With PBEsol ΔSCF on r²SCAN+rVV10 geometries, we obtain for a surface Ni atom (bonded to H and 9 Ni; level with the adsorbate-free surface's top heavy atom; one of 2 alike) beside the adsorbed product of the step N2H4 → NHNH2* + H* (N2H4 dissociates at a bond to H) on bare Ni(111) (coverage 1.20 per nm²) (remark: the product may have lower forms; about the mean of a spin-split line) an EB(Ni 2p3/2) − EB(substrate Ni 2p3/2) of -0.20 eV.